Simulation summary

crystal & case & functional & remark & isotropic ²⁹Si hyperfine coupling a [MHz] & axial ²⁹Si hyperfine coupling b (A∥ = a + 2b) [MHz] \\
\hline
Si (elemental silicon) & Pt–Se defect pair (Pt_Si–Se_Si), charge +1, spin 1/2, about C1 symmetry, nucleus: Si with 4 Si at 2.35 to 2.36 Å, 3.87 Å from the atom with the most spin & PBEsol on HSE06 geometries & sensitive to the k-mesh; rough, as it's sensitive to the k-mesh; the isotropic part lacks core polarization & -17.1 & -3.05 \\